{"compound": "quartz (silicon(IV) oxide)", "space_group": "No. 154", "system": "substitutional technetium impurity at the silicon site (Tc_Si), spin-polarized, total moment 3 μB at charge state 0 and 4 μB at charge state -1", "method": "HSE06 hybrid DFT", "mass-weighted structural difference ΔQ = (Σ m_i ΔR_i²)^½ between charge states 0 and -1 [amu^½ Å]": 4.80, "largest atomic displacement between the 0 and -1 charge states [Å]": 0.44}
{"compound": "MoO2Cl2* → MoOCl2* + O* on Mo(110) already carrying 14.3 × 10¹⁴ Al adatoms/cm²", "system": "supercell area of 1.12 nm²", "method": "harmonic transition-state theory on optB88-vdW//rev-vdW-DF2", "remark": "the same calculation in rev-vdW-DF2 missed its lab check on clean surfaces' barriers; may be too fast, as any rise to the separated fragments isn't counted", "log₁₀ of the surface reaction probability per collision from the gas phase at 300 °C": 0.0}
{"compound": "hydroxylated Al2O3(0001) of the α phase, with 15.3 bridging OH groups per nm²", "system": "reaction O-Ta(NMe2)4* + H2O → O-Ta(NMe2)3(OH)* + HNMe2 (co-reactant's ligand exchange; following O-H* + Ta(NMe2)5 → O-Ta(NMe2)4* + HNMe2; the grafted Ta is bonded to one O of the surface), cell area 1.37 nm²", "method": "r2SCAN+rVV10", "remark": "charges from the smooth valence density", "net Bader charge of the reacting Ta at the TS [e]": 2.74, "net Bader charge of the reacting N at the TS [e]": -1.27, "net Bader charge of the reacting O at the TS [e]": -1.34, "net Bader charge of the reacting H at the TS [e]": 0.64}
{"compound": "elemental silicon-I", "system": "chromium–indium complex (Cr_i–In_Si), charge +1, spin 2, about Cs symmetry, nucleus: Si with 3 Si at 2.34 to 2.37 Å, 1 In at 2.58 Å and 1 Cr at 2.85 Å, 2.85 Å from the atom with the most spin", "method": "DD-PBE0 on HSE06 geometries", "net spin within the atom's Voronoi cell [electrons]": 0.060}
{"compound": "zinc-blende indium monophosphide", "space_group": "No. 216", "system": "magnesium–beryllium complex (Mg_In–Be_In), charge 0, Cs symmetry, local vibrational mode: the 11th highest of 11 found about its light atoms, in a phonon gap", "method": "r2SCAN meta-GGA", "remark": "its lab check passed, but had no case like this; the defect has a further local mode, which wasn't calculated; further local modes may be missing", "harmonic vibrational frequency [cm-1]": 198, "harmonic vibrational wavenumber after ²⁴Mg → ²⁶Mg substitution of the defect Mg atom [cm-1]": 197}
{"compound": "Ga-Zn-O in the amorphous phase (Ga:Zn at. ratio 5:1)", "system": "Ga atom (bonded to 4 O; 3.46 Å from the defect) at an O vacancy holding one H (charge +1; as H on metal; the missing O was bonded to 3 Ga; nearest metals Ga at 1.8 Å, Ga at 2.1 Å, Ga at 2.9 Å, Ga at 3.1 Å and Ga at 3.7 Å)", "method": "LAK on r2SCAN geometries", "remark": "such values missed their lab check; a learned potential made the glass; includes a lasting rearrangement of the glass", "gallium-71 quadrupolar coupling C_Q [MHz]": 16.7}
{"compound": "rock salt AlN with P on 4.17% of the anion sites", "system": "no external stress, supercell composition Al48P2N46", "method": "r2SCAN+rVV10", "remark": "this method missed its lab check", "E − E_wz [meV per formula unit]": 398.9}
{"compound": "4H-carborundum", "space_group": "No. 186", "system": "vacancy–carbon complex (Va_Si–C_Si), Si h site and Si k site, spin polarization 2 μB at q=0, 3 μB at q=-1, metastable atomic arrangement at q=0", "method": "HISS", "remark": "may be a broken-symmetry spin state; the spin is unsure; such values missed their lab check", "vertical emission energy for recombination of a conduction band electron with the defect in charge state 0 [eV]": 1.63, "E_abs for electron photoemission to the conduction band from q = -1 (vertical) [eV]": 2.16, "vertical emission energy for radiative hole capture at charge state -1 [eV]": 1.52, "Franck-Condon photoionization energy for hole release from charge 0 [eV]": 2.05}
{"compound": "β-Si3N4", "space_group": "P63/m", "system": "Hg on Si's site, charge -3, spin 1/2, about Cs symmetry, nucleus: Si with 4 N at 1.65 to 1.77 Å, 2.9 Å from the atom with the most spin, mean of 2 alike", "method": "HSE06 hybrid DFT", "remark": "this charge is never the stable one", "net spin within the atom's Voronoi cell [electrons]": -0.001, "net s-electron spin within the atom's projector augmented-wave sphere [electrons]": -0.001, "p-orbital spin population in the atom's PAW sphere [electrons]": -0.001}
{"compound": "In-Zn-O in the amorphous phase (In:Zn at. ratio 2:1)", "system": "In atom (bonded to 6 O; 3.83 Å from the defect) at interstitial H (charge -1; as a hydroxyl; nearest metals In at 2.4 Å, In at 2.5 Å, Zn at 2.6 Å, In at 2.7 Å and In at 2.8 Å)", "method": "r2SCAN meta-GGA", "remark": "not checked against measurements; a learned potential made the glass; it may ionize in a larger cell; metals trap two of the electrons, and in HSE06 such forms are almost never as stable as charge +1; includes a lasting rearrangement of the glass; without the cell's charged background, about 0.2 eV higher per unit of positive charge; with the core hole its sign may differ", "ΔE_B(In 1s, initial state) with respect to the pristine-film In average [eV]": -0.23, "change in the atom's initial-state In 1s binding energy on introducing the defect [eV]": 0.04}
{"compound": "Si32C16O48H32 supercell representing OSG (SiCOH) with one CH2 bridge per three oxygen bridges", "system": "reaction Si-C + CH3OH → Si-OCH3 + H-C of one molecule with one Si-C bond, scissile bond of 1.86 Å chosen to give a low-energy transition structure, attacked Si center bearing 3 O and 1 C, departing C bearing 2 H and 2 Si, angled 108°, 111° and 114° from that bond", "method": "r2SCAN+rVV10", "remark": "this method missed its lab check on reaction energies; the glass is a bond-switching model", "Δ_rE relative to the infinitely separated molecule and glass, negative if exoergic [eV]": -0.86}
{"compound": "addition WOCl4(g) + H2S(g) → W(OH)(SH)Cl4(g)", "method": "transition-state theory with Eckart tunneling on PW6B95-D3(BJ)//ωB97X-D3(BJ)", "remark": "not checked against measurements; may be far slower at low pressure", "log₁₀ of the rate coefficient in cm³ molecule⁻¹ s⁻¹ at 100 °C in the high-pressure limit": -27.8, "log₁₀ of the rate coefficient in cm³ molecule⁻¹ s⁻¹ at 200 °C in the high-pressure limit": -24.9, "log₁₀ of the rate coefficient in cm³ molecule⁻¹ s⁻¹ at 300 °C in the high-pressure limit": -22.9, "log₁₀ of the rate coefficient in cm³ molecule⁻¹ s⁻¹ at 400 °C in the high-pressure limit": -21.4}
{"compound": "LiF(100) facet", "system": "ligand transfer F* + B(NMe2)3 → NMe2* + BF(NMe2)2, which hands NMe2 to a top Li atom (originally bonded to 5 F), 1.18 nm² supercell", "method": "RPBE//r2SCAN+rVV10", "remark": "not checked against measurements; a surface atom is also pulled from its site", "E(adsorbed products) − E(separated reactants) [eV]": 3.06}
{"compound": "single Zr adatom at a square-microfacet (A-type) step on the Pd(111) surface", "method": "transition-state theory on r2SCAN+rVV10 with PBEsol's prefactor", "remark": "this method missed its lab check on barriers; the adatom is metastable, as it's lower once it enters or rearranges the surface; the slab's magnetism may be an artefact", "per-path rate constant for hopping along the foot of the step at 25 °C [s⁻¹]": 1500, "per-path rate constant for hopping along the foot of the step at 100 °C [s⁻¹]": 110000, "per-path rate constant for hopping along the foot of the step at 250 °C [s⁻¹]": 1.6e+07, "per-path rate constant for hopping along the foot of the step at 400 °C [s⁻¹]": 2.5e+08}
{"compound": "polar orthorhombic (Pca21) Hf0.75Zr0.25O2 with Y on 12.5% of the cation sites and compensating vacancies on 3.12% of the O sites", "system": "stress-free, one Hf21Zr7Y4O62 SQS, homogeneous ferroelectric reversal along the tetragonal-mediated path", "method": "HSE06 on r2SCAN+rVV10 geometries", "calculated bandgap energy (at the transition state) [eV]": 5.5}
{"compound": "tungsten (110) surface with a half-monolayer (2×1) oxygen overlayer in threefold hollow sites, after adsorption of 3.5 fluorine atoms per square nanometer", "system": "removal of one surface atom as W(g), 1.13 nm² supercell", "method": "rev-vdW-DF2//r2SCAN+rVV10", "remark": "not checked against measurements; an upper bound", "removal energy of the most easily removed site found, with surface species providing any ligands [eV]": 9.85}
{"compound": "single In adatom on clean GaN(10-10)", "method": "HSE06//r2SCAN+rVV10", "remark": "the same calculation in r2SCAN+rVV10 missed its lab check on barriers", "activation energy for adatom hopping along the easiest direction [eV]": 0.355, "E_a for hopping along the second-fastest diffusion direction [eV]": 0.843}
{"compound": "hexagonal lanthanum sesquioxide", "system": "substitutional nickel impurity at the lanthanum site (Ni_La), spin-polarized, total moment 5 μB at charge state +2 and 4 μB at charge state +1", "method": "r2SCAN meta-GGA", "remark": "the same atoms are lower as another defect; the spin is unsure; the host also self-traps holes; from an extrapolated curve; such barriers missed their lab check, and real ones can be far lower", "Marcus barrier height for hole trapping at the defect with charge +1 [eV]": 0.09}
{"compound": "CH3OH adsorbate on Rh(211) predosed with 1.7 hfac per square nanometre", "system": "1.78 nm² cell, hfac: hexafluoroacetylacetonate", "method": "rev-vdW-DF2", "remark": "the layer has a lower arrangement that the search missed; the search may have missed a lower arrangement of the layer", "nearest surface Rh distance from adsorbate O [Å]": 2.15, "C–H bond distance in the adsorbate [Å]": 1.10, "C–O bond distance in the adsorbate [Å]": 1.45, "O–H bond distance in the adsorbate [Å]": 0.99}
{"compound": "SiCl4 adsorbed on Si-terminated tetragonal MoSi2(112) precovered with 2.4 (CH3)3CN per nm²", "system": "1.65 nm² cell", "method": "RPBE//rev-vdW-DF2", "remark": "the same calculation in rev-vdW-DF2 missed its lab check on clean surfaces", "chemisorption or physisorption energy (negative if bound) [eV]": 0.32}
{"compound": "NH/TiN(111) (1 ML, bulk-continuation N sites)", "system": "surface N atom (bonded to H and 3 Ti, and to B of the adsorbate; donating an H bond to N; 0.4 Å above the adsorbate-free surface's top heavy atom) beside intact adsorbed BCl3, θ = 1.08 nm⁻²", "method": "r2SCAN ΔSCF on r2SCAN+rVV10 geometries", "remark": "its lab check passed, but had no case like this; an idealized termination", "E_B(N 1s) (E_F = 0, calibrated to one experimental line) [eV]": 397.52, "N 1s binding energy shift relative to the substrate peak [eV]": 0.30, "N 1s XPS shift due to initial-state effects, measured from the substrate's own peak [eV]": -0.52, "N 1s core-level shift from the substrate line (final-state part only) [eV]": 0.82}
{"compound": "reaction Ru(C6H6)(chd)* → Ru(cyclo[CH2CHCHCHCHCH])(C6H6)* + H* on Al-terminated RuAl(100) precovered with 16.1 H per nm²", "system": "1.61 nm² cell, chd: 1,3-cyclohexadiene", "method": "optB88-vdW//rev-vdW-DF2", "remark": "the same calculation in rev-vdW-DF2 missed its lab check on clean surfaces' barriers; DFT didn't follow the whole path", "forward activation barrier from the adsorbed reactant [eV]": 1.82}
{"compound": "amorphous phase of InGaZnO4", "system": "reaction In-O + H2 → In-H + H-O of one molecule with one In-O bond, minimum over the sampled bonds of this type", "method": "r2SCAN+rVV10", "remark": "barely checked against measurements; a learned potential made the glass; probably about 0.2 eV too low, to judge by coupled cluster on molecules; the search is unsure in glasses with a metal; reducing the cations instead may be far more favourable; includes a lasting rearrangement of the glass", "transition state energy E_TS (referenced to the free gas and pristine glass) [eV]": 0.54}
{"compound": "CuAu-I ordered GaInAs2", "space_group": "No. 115", "system": "substitutional palladium impurity at the gallium site (Pd_Ga), ordered alloy, lowest-energy configuration for each charge state", "method": "DD-r2SCAN", "remark": "the spin is unsure; not checked against measurements", "relaxation volume in charge state -1 with the Fermi level at the valence band maximum [Å3]": -2.4, "charge-state -1 relaxation volume, Fermi level pinned to the conduction band edge [Å3]": -18.4, "biaxial strain coefficient of the formation energy ((001) plane, tensile strain positive) in charge state -1, Fermi energy at the valence-band maximum [meV/%]": -84, "strain derivative of the defect formation energy, dE_f/dε, for uniaxial tensile stress along [100] (tetragonal cell axes), q = -1, E_F at the VBM [meV/%]": -41}
{"compound": "MgZnO2 (Pmc2₁) containing 6.6×10²⁰ cm⁻³ Ga dopants on Mg sites (Ga occupancy of 3.12% of the Mg sites)", "system": "neutral dopants arranged periodically in an ordered alloy, fixed undoped r2SCAN cell, without spin-orbit interaction", "method": "TASK on r2SCAN geometries", "remark": "the same calculation in HSE06 missed its lab check", "band-filling shift of the absorption edge for as many electrons in the rigid bands of the dopant-free host [eV]": 0.695, "electron optical mass (pristine host, rigid-band model, same carrier concentration) [m₀]": 0.459, "rigid-band unscreened plasma energy of the pristine host at equal electron density [eV]": 1.41}
{"compound": "sublimation 1/2 Ga2(C12H26N2O2)2(Me)2(s) → GaC13H29N2O2(g) (C12H26N2O2 has SMILES CN(C)CCN(CC(C)(C)[O-])CC(C)(C)[O-])", "system": "hypothetical molecular crystal built by substitution into the Al analogue's structure, P21/c, 2 f.u. per primitive cell", "method": "r2SCAN-D4//rev-vdW-DF2", "remark": "the same calculation in rev-vdW-DF2 missed its lab check on differences between like compounds", "ΔE_sub (static, no vibrations) [kJ mol⁻¹]": 145.9, "sublimation enthalpy at 298 K, estimated as the static lattice energy magnitude minus 2RT [kJ mol⁻¹]": 141.0}
{"compound": "the reaction cyclo[CCH(O)CH2CH2CHCHCH2CH2]* + O* → cyclo[CCH(O)CH2CH2CCHCH2CH2]* + OH* on Ir(100)", "method": "rev-vdW-DF2", "TS C···H distance (bond cleavage) [Å]": 1.32, "TS H···O distance (bond formation) [Å]": 1.34, "imaginary frequency of the transition state (magnitude, rigid slab) [cm-1]": 1315, "Bader charge on the adsorbate in the transition state (net) [e]": -1.33, "zero-point energy correction to the forward activation energy [eV]": -0.11}
{"compound": "monoclinic zirconium(IV) oxide", "system": "substitutional gold impurity at the zirconium site (Au_Zr), spin magnetic moments of 1 and 0 μB in charge states -2 and -3, respectively, metastable in charge state -2", "method": "r2SCAN meta-GGA", "remark": "it has rearranged away from the named sites; one vibration describes it poorly; the host also self-traps holes; such values missed their lab check", "emission linewidth at 0 K for hole capture by the -3 charge state [eV]": 0.37}
{"compound": "reaction of SiHCl2OH with H2O to form SiHCl(OH)2 and HCl in the gas phase", "method": "transition-state theory with Eckart tunneling on PBE0-D3(BJ)//ωB97X-D3(BJ)", "remark": "the same calculation in ωB97M-V missed its lab check on rates; part of the path wasn't followed, so the barrier may be higher", "log₁₀ of the rate coefficient in cm³ molecule⁻¹ s⁻¹ at 100 °C in the high-pressure limit": -21.5, "log₁₀ of the rate coefficient in cm³ molecule⁻¹ s⁻¹ at 200 °C in the high-pressure limit": -19.9, "log₁₀ of the rate coefficient in cm³ molecule⁻¹ s⁻¹ at 300 °C in the high-pressure limit": -18.9, "log₁₀ of the rate coefficient in cm³ molecule⁻¹ s⁻¹ at 400 °C in the high-pressure limit": -18.1}
{"compound": "reaction of GeH2(OCH3)2 with CH3OH to form GeH(OCH3)3 and H2 in the gas phase", "method": "transition-state theory with Eckart tunneling on ωB97M-V//ωB97X-D3(BJ)", "remark": "this method missed its lab check on rates", "log₁₀ of the rate coefficient in cm³ molecule⁻¹ s⁻¹ at 100 °C in the high-pressure limit": -33.6, "log₁₀ of the rate coefficient in cm³ molecule⁻¹ s⁻¹ at 200 °C in the high-pressure limit": -29.7, "log₁₀ of the rate coefficient in cm³ molecule⁻¹ s⁻¹ at 300 °C in the high-pressure limit": -27.1, "log₁₀ of the rate coefficient in cm³ molecule⁻¹ s⁻¹ at 400 °C in the high-pressure limit": -25.2}
{"compound": "a Si dangling bond (backed by two Si and one O) near the interface of Al-doped HfO2/SiO2 on Si(001)", "system": "0.4 Å into the Si from interface 4, the lower (001) face of Si against SiO2, total charge 0, reaction: Si• + H2 → Si-H + H", "method": "r2SCAN meta-GGA", "remark": "one path at one site in one model; the released atom ends up bonded, not free; an end point may not be fully relaxed; more than one step, with one saddle converged; the path dips below its start; the reactants have a lower arrangement; the same calculation in HSE06 missed its lab check", "activation barrier in the forward direction [eV]": 0.76}
{"compound": "titanium", "space_group": "No. 194", "system": "suspended 0.59 nm diameter [10-10]-oriented nanowire, 8 atoms in one repeat length", "method": "r2SCAN meta-GGA", "remark": "partly reconstructed from the ideal cut; magnetic here, unlike the bulk, perhaps spuriously; a lower magnetic state may have been missed", "maximum atomic magnetic moment [μ_B]": 0.79, "minimum local magnetic moment (negative if antiparallel to the largest) [μ_B]": -0.76, "sum of local magnetic moments per 8-atom cell [μ_B]": 1.12}